Simulation summary

the gas-phase reaction GeF4 + NH3 → GeF3(NH2) + HF was studied in PBE0-D3(BJ) (remark: not checked against measurements), where its reaction enthalpy at 298 K equals 15.9 kJ/mol and its reaction entropy at 298 K and 1 bar equals 19 J/(mol K).